compound; method; remark; reaction barrier referenced to the separately adsorbed reactants [eV]
the reaction SiCl* + H* → HCl* + Si* on Rh(100); RPBE//rev-vdW-DF2; "the path's real top is probably higher; probably too high; only an estimate, as no saddle converged; a reactant or product has no intact minimum"; 1.52